{"formula": "ErCoAuB2", "sg": "I-4m2", "xc": "DFT-PBEsol", "density [g/cm3]": 12.14, "average nearest-neighbor distance ⟨dNN⟩ [Å]": 2.179, "lattice constant a [Å]": 3.658, "unit cell dimension c [Å]": 9.094, "Au-site bond length averaged over the 4 nearest neighbours [Å]": 2.291}
{"formula": "AlVO3", "sg": "Pm-3m", "xc": "hybrid DFT (HSE06)", "total magnetic moment per atom [μB/atom]": 0.40}